Formula, Space group, Case, Method, Result
Fe2B2O5, No. 2, -, r2SCAN+U, shear modulus 42 GPa; Young's modulus 115 GPa
In8Mo(PF6)7F6, P-1, (101) surface, r²SCAN, surface energy 0.07 J/m²